First-principles data

Compound  Symmetry  Case  Functional  Remark  Result
β-Si3N4  P6_3/m, No. 176  Cd at the Si position (Cd_Si), N_defect = 1e20 cm^-3, charge state -2, free-carrier scattering omitted  PBEsol (partly with r2SCAN force constants) + T-matrix and Boltzmann transport  the same calculation in r2SCAN missed its lab check on dopants that give free carriers; the defect's scattering is probably a little low; this method makes the pure crystal's conductivity far too high  mean phonon-defect scattering rate from the force-constant change alone (2 THz) 4.2 ns⁻¹; mean phonon-defect scattering rate from the force-constant change alone (3 THz) 50 ns⁻¹; mean phonon-defect scattering rate from the force-constant change alone (4 THz) 180 ns⁻¹; mean phonon-defect scattering rate from the force-constant change alone (6 THz) 260 ns⁻¹; mean phonon-defect scattering rate from the force-constant change alone (8 THz) 190 ns⁻¹; mean phonon-defect scattering rate from the force-constant change alone (12 THz) 140 ns⁻¹
clean InP(110) surface  -  neutral B atom on In's site, 1.47 nm² supercell  RPBE//r2SCAN+rVV10  r2SCAN+rVV10 missed its lab check  segregation energy from the sixth atomic layer to the top atomic layer (negative if favourable) -0.45 eV; segregation energy from the sixth atomic layer to the second atomic layer (negative if favourable) -0.30 eV; segregation energy from the sixth atomic layer to the third atomic layer (negative if favourable) -0.13 eV; segregation energy from the sixth atomic layer to the fourth atomic layer (negative if favourable) -0.05 eV